{"formula": "BCNi4Sc2Si2", "sg": "Amm2", "xc": "r²SCAN", "lowest optical phonon at the zone centre (negative if imaginary) [cm⁻¹]": 118.7}